Computed values

Task: estimate the PBEsol result for an Al(Zn) center (next to 3 Au and 9 Zn) in AuZn₅ [P6̄2m] (20% Al doping).
Answer: near-Fermi-level density of states (DOS, window half-width ≈ 0.4 eV) 0.186 states/eV per atom

Task: estimate the r²SCAN result for the (101) surface of MnRu5Ga4 [P4/mmm] (11.7 Å film) (remark: doubtful).
Answer: near-Fermi-level density of states (DOS, window half-width ≈ 0.2 eV) 0.643 states/eV per atom, degree of spin polarisation around EF 20.44 % and max. atomic spin moment ms 3.768 μB